{"compound": "PdAu2Zn2", "space_group": "R-3m", "method": "r2SCAN meta-GGA", "mean atomic volume [Å³ per atom]": 15.5}
{"compound": "MoFe2B4", "space_group": "Immm", "method": "r2SCAN meta-GGA", "computed Eg [eV]": 0.00}